First-principles data

Crystal, Space group, Case, Functional, Density of states within about 0.4 eV of the Fermi level [states/eV per atom]
CuAsSe, "Pnma, no. 62", "germanium incorporated on the arsenic sublattice (Ge_As), site fraction 1/8", BLYP, 0.191
InGa4AsSb4, R3m, "neutral As-on-Sb antisite (site 4 of 4), 30-atom cell", hybrid DFT (HSE06), 0.034